Computed values

| Compound | Symmetry | System | Method | Remark | Result |
|---|---|---|---|---|---|
| YAu2Ga2 | I4/mmm | (100) surface, 7.9 Å film | PET-MAD-S 1.6 (machine-learned potential) | - | surface energy 1.22 J/m² |
| lanthanum bismuth aluminum oxide (LaBi2AlO6) | R3 | Sr on the La site (Sr_La), 1 in every 4 substituted | PBEsol | - | net spin moment of the cell 1 μB; largest spin moment on one atom 0.130 μB |
| rubidium copper zirconium sulfide (Rb2Cu2ZrS4) | C2/m | (010) slab, slab thickness = 7.6 Å | r2SCAN | - | electron affinity 2.42 eV |
| mercury zinc sulfide (Hg2ZnS3) | Cmc21 | - | WC | doubtful: the gap is so narrow that the bands may be inverted | electron effective mass 0.04 electron masses |
| Hf4Zr4CN7 | Cm | neutral Zr vacancy (V_Zr) (site 3 of 4), 48-atom supercell | PBEsol | - | density of states within about 0.4 eV of the Fermi level 0.255 states/eV per atom |
| Ca2Zn2PS2Cl | Imm2 | - | SevenNet-0 (machine-learned potential) | - | formation energy -1.16 eV per atom |
| Ti3InN | C2/m | (100) surface, 4.4 Å film | WC | - | calculated band gap 0.00 eV |
| Ca3PbGe2O8 | C2 | - | r2SCAN | - | bulk modulus 95 GPa |
| Zr7As4 | P-1 | P substituting for As (site 4 of 4), 1 in 16 | LDA | doubtful: it includes the strain energy of another functional's geometry | substitution energy -0.44 eV |
| intermetallic ScTi2Ir9 | P4/mmm | Ag on the Ir site (Ag_Ir) (site 1 of 4), doped with 5.56% silver | WC | - | density of states within about 0.4 eV of the Fermi level 0.817 states/eV per atom |
| cesium scandium chloride (Cs2ScCl5) | P4/mmm | - | DD-RSH-CAM | - | calculated widest gap near the Fermi level 7.589 eV; calculated gap between filled and empty levels 7.589 eV |
| nickel aluminum gallium arsenide (Ni10AlGaAs2) | I4/mmm | - | r2SCAN | - | volume 11.9 Å³ per atom |
| intermetallic PdAu4InSn2 | Pm | As on the Sn site (As_Sn) (next to 6 Au, 2 In and 2 Pd), 1 in every 8 substituted | r2SCAN | - | density of states within about 0.4 eV of the Fermi level 0.319 states/eV per atom |
| lanthanum aluminum silicide (La3Al3Si) | Imm2 | (010) slab, slab thickness = 11.0 Å | r2SCAN | - | work function 3.38 eV |
| Y2Sc3InN6 | P2/m | O substituting for N (next to 4 Sc and 2 Y), 1 in 12 | HSE06 | - | calculated widest gap near the Fermi level 1.570 eV; calculated gap between filled and empty levels 0.000 eV |
| Ga3NAsSb | Imm2 | (100) slab, slab thickness = 11.2 Å | PBEsol | - | work function 4.50 eV |
| intermetallic BaSr2Ag6 | P6/mmm | (10-10) slab, slab thickness = 21.4 Å | LDA | - | density of states within about 0.2 eV of the Fermi level 0.364 states/eV per atom |
| sodium chromium oxide (Na3CrO4) | I-42m | (100) slab, slab thickness = 10.0 Å | PBEsol | - | work function 2.89 eV |
| intermetallic MoPt3 | I4/mmm | (100) slab, slab thickness = 3.9 Å | PBEsol | - | work function 5.59 eV |
| cesium indium bromide (CsInBr3) | R-3 | - | MACE-MPA-0 (machine-learned potential) | - | lowest optical phonon at the zone centre (negative if imaginary) 15.48 cm⁻¹ |
| Ge2Si3 | I-4m2 | neutral native Ge interstitial (Ge_i), 50-atom supercell, Si-rich conditions | LDA | doubtful: it includes the strain energy of another functional's geometry | formation energy 3.36 eV |
| intermetallic Ca2Pd2Bi | C2/c | (010) slab, slab thickness = 8.5 Å | r²SCAN+SOC | - | density of states within about 0.2 eV of the Fermi level 0.384 states/eV per atom |
| Ta3V2CN4 | P-6m2 | neutral C vacancy (Vac_C), 40-atom supercell | rev-vdW-DF2 | - | density of states within about 0.4 eV of the Fermi level 0.376 states/eV per atom |
| Sr2Ti2Bi2OF2 | I4/mmm | (100) surface, 8.1 Å film | LDA | - | density of states within about 0.2 eV of the Fermi level 0.408 states/eV per atom |
| strontium gold germanide (SrAu6Ge) | R-3m | - | PET-OMat-S (machine-learned potential) | - | lowest optical phonon at the zone centre (negative if imaginary) 32.60 cm⁻¹ |
| intermetallic TiFe4In | F-43m | Ta on the Ti site (Ta_Ti), 1 in every 4 substituted | r2SCAN | doubtful | substitution energy 0.54 eV |
| lanthanum copper germanide (LaCu3Ge2) | P63/mmc | (10-10) slab, slab thickness = 7.1 Å | r2SCAN | - | surface energy 1.37 J/m² |
| intermetallic Sc4PdCu2Ga | R-3m | neutral Cu on the Pd site (Cu_Pd), 32-atom supercell | r2SCAN | - | mean outward shift of the defect site's first shell of neighbours -0.018 Å; largest shift of a host atom 0.018 Å |
| molybdenum tungsten indium oxide (MoWIn2O8) | P-1 | - | r2SCAN | - | magnetic moment 0.17 μB per atom |
| intermetallic ScIrGa2 | P21/m | - | PBEsol | - | formation energy -0.74 eV per atom |
| LaRhNiSnAs | P4/nmm | (100) slab, slab thickness = 6.4 Å | HSE06 | doubtful: it includes the strain energy of another functional's geometry | surface energy 1.16 J/m² |
| Hf4InC2Sb | - | (11-20) film, about 8 Å thick (on the ordered crystal's own axes), with P for the outermost Sb | PBEsol | - | work function 3.70 eV |